Compound; Symmetry; Case; Functional; Remark; Result
In2Pd; No. 129; -; GGA-PBEsol; -; calculated band-gap energy 0.0 eV
Ru4Al9In3; P2/m; -; PET-OMAD-S (machine-learned potential); -; B_0 109 GPa
Co2NiGe2; R3m; -1.6% uniaxial strain along [11-20]; HSE; -; average volume per atom 12 Å³ per atom
AuCu2La4Ge; No. 25; -; optB88-vdW; doubtful: it includes the strain energy of another functional's geometry; ΔE_mix vs. Pmm2 La4Au3Ge and Pmm2 La4Cu3Ge 6.056 meV/atom